{"formula": "bixbyite In2O3(111) ALD starting surface with 3.4 bridging hydroxyls (OH) per nm²", "case": "reaction O-H* + Zr(NMe2)4 → O-Zr(NMe2)3* + HNMe2 (first ligand exchange), 1.78 nm² cell", "xc": "r2SCAN+rVV10", "length of the new Zr-O bond in the product [Å]": 2.19}